Computed values

1. FePd6Au [C2/m], (001) surface: r²SCAN surface energy 1.6 J/m2
2. hexagonal AuC5Ta6 [P63/mmc]: r²SCAN bulk modulus K 290 GPa